Calculated properties

Compound; System; Functional; Remark; BE(Si 2p3/2) relative to E_vac of the surface prior to adsorption (single-line experimental calibration) [eV]; Si 2p3/2 binding energy shift relative to the substrate peak [eV]
clean β-Si3N4(0001) slab; "surface Si atom (bonded to 3 N, and to O of the adsorbate; 0.2 Å below the adsorbate-free surface's top heavy atom; one of 2 alike) beside reacted hexafluoroacetylacetone (enol) (split into C5HF6O2 (on N and Si) and H (on N)), adsorption density 0.67 nm⁻²"; HSE06 ΔSCF on r2SCAN+rVV10 geometries; "its lab check passed, but had no case like this; the surface is metastable, as it has a lower form; other products may be lower"; 107.66; 0.85